[r²SCAN] an O vacancy with 2 N in place of 2 O beside it near the interface of amorphous HfO2 on amorphous InGa3Zn2O8, 0.7 Å into the amorphous InGa3Zn2O8 from interface 1 (remark: one site in one model; the glass itself may hold the carrier; involves a charge at which two N have bonded as N2 or its anion; the defect moves or rebonds away from this site; includes a wider rearrangement of the stack; the same calculation in HSE06 missed its lab check): defect level (+5/0) above EV of a-InGa3Zn2O8 = 1.66 eV
[HISS] N on O's site near the interface of amorphous Al2O3 on amorphous InGa3Zn2O8, 5.2 Å into the amorphous Al2O3 from interface 1, at a site bonded to 4 Al (remark: one site in one model; not converged with the cell's size; the same calculation in HSE06 missed its lab check): defect level (+1/0) above EV of a-InGa3Zn2O8 = 2.31 eV